{"formula": "PbCdS2", "sg": "R-3m", "xc": "DFT (r2SCAN)", "nearest-neighbour bond length d(Cd–S) [Å]": 2.76, "nearest-neighbour bond length d(Pb–S) [Å]": 2.96}